HSE predicts that tetragonal Pt$_3$Zn$_2$ (P4/mmm, tetragonal) has a density of electronic states g(E) within roughly 0.2 eV on either side of the Fermi level of 0.297 states/eV per atom.
GGA-PBEsol gives tetragonal Pt$_5$Ag$_4$ (I4/mmm, tetragonal) an average volume per atom of 15.6 Å³/atom.
N12-SX predicts that a (11$\bar{2}$0)-oriented surface of trigonal RaCd$_2$P$_2$ (P$\bar{3}$m1, trigonal) (film thickness 11.0 Å) has a calculated E$_g$^dir of 1.191 eV.
r²SCAN predicts that monoclinic Sc$_6$Zr$_3$SO$_2$ (C2/m, monoclinic) has a density of electronic states g(E) within roughly 0.4 eV on either side of the Fermi level of 0.862 states/eV per atom, a Voigt–Reuss–Hill shear modulus of 43.09 GPa, a VRH-averaged elastic modulus E of 111.6 GPa, a mixing enthalpy with respect to Cmmm Sc$_2$ZrO and Cmmm Sc$_2$ZrS of 28.80 meV/atom, a Poisson's ratio from the Hill-averaged bulk and shear moduli of 0.294 and a polycrystalline longitudinal sound velocity of 5.790 km/s.
RS-DDH gives stannite Ag$_2$CdSnS$_4$ a calculated widest band gap in the vicinity of the Fermi level of 1.345 eV and a calculated energy gap between occupied and unoccupied states of 1.345 eV.
HSE predicts that Cd substituting for In in Ag5In (R32) (1 in 4) has a density of electronic states g(E) within roughly 0.4 eV on either side of the Fermi level of 0.222 states/eV per atom.
GGA-PBEsol predicts that a (1 0 0)-oriented surface of tetragonal BaNiZnAs$_2$ (I$\bar{4}$m2, tetragonal) (film thickness 6.1 Å) has an average nearest-neighbor distance ⟨d$_{NN}$⟩ of 2.544 Å, a vertical distance between the film's topmost and bottommost nuclei of 4.804 Å and a minimum interatomic distance of 2.271 Å.
GGA-PBEsol gives a (1 0 0)-oriented surface of orthorhombic Ag$_2$SiSe$_3$ (Cmc2$_1$, orthorhombic) (film thickness 12.0 Å) an E$_{vac}$ − E$_{VBM}$ of 5.38 eV.
r2SCAN+rVV10 predicts that tetragonal ZrRh$_5$Si (P4/mmm, tetragonal) has a density of electronic states g(E) within roughly 0.4 eV on either side of the Fermi level of 0.785 states/eV per atom.
r2SCAN+rVV10 gives a (11$\bar{2}$0)-oriented surface of rhombohedral La$_2$FeCoO$_6$ (R$\bar{3}$, rhombohedral) (film thickness 5.4 Å) (remark: doubtful: it includes the strain energy of another functional's geometry) a surface formation energy of 1.37 J/m^2.
r²SCAN predicts that a (1 0 0)-oriented surface of tetragonal Ca$_2$CuFeO$_3$Se (P4/nmm, tetragonal) (film thickness 9.5 Å) has a vacuum work function of 3.44 eV.
GGA-PBEsol predicts that trigonal SrRuOsO$_6$ (P312, trigonal) (remark: doubtful) has an E$_{form}$ of -1.56 eV atom⁻¹.